DFT results

orthorhombic In1 Ir1 S1 (space group No. 31); DFT (r2SCAN); energy above hull (E_hull) 42 meV atom⁻¹; cohesive energy 4.59 eV/atom; density 10.17 g cm⁻³; heat of formation with spin-orbit effects included -0.418 eV/atom
monoclinic Cl5 Mn1 Pu1 (space group No. 15); r2SCAN+U+rVV10; energy above hull (E_hull) 125 meV atom⁻¹; density 3.74 g cm⁻³; heat of formation with spin-orbit effects included -1.947 eV/atom